Simulation summary

r2SCAN run on Bi₂₄O₄₁V₂ (P222, No. 16) finished: max. k_t² = 0.7 %, maximum longitudinal piezoelectric strain coefficient = 11.6 pC/N, e_33,max = 0.51 C/m², largest thin-film transverse piezoelectric coefficient e31,f = 1.25 C/m², maximum piezoelectric voltage constant g_33 = 26.2 mV m/N, (e31,f²/ε)_max = 2.9 GPa
r2SCAN run on zinc-blende BePo (F4̄3m, No. 216) finished: max. k_t² = 1.4 %, maximum longitudinal piezoelectric strain coefficient = 4.2 pC/N, e_33,max = 0.36 C/m², largest thin-film transverse piezoelectric coefficient e31,f = 0.31 C/m², maximum piezoelectric voltage constant g_33 = 47.7 mV m/N, (e31,f²/ε)_max = 1.1 GPa